We ran r²SCAN on Co6TaSc5 (Immm, No. 71) and found that its scandium 3d density of states at the Fermi energy per eV per scandium atom is 0.22, its tantalum 5d density of states at the Fermi energy per eV per tantalum atom is 0.46 and its cobalt 3d density of states at the Fermi energy per eV per cobalt atom is 0.15.
We ran r²SCAN on CrMg3H7 (Cmcm, No. 63) and found that its chromium 3d density of states at the Fermi energy per eV per chromium atom is 0.49 and its hydrogen 1s density of states at the Fermi energy per eV per hydrogen atom is 0.002.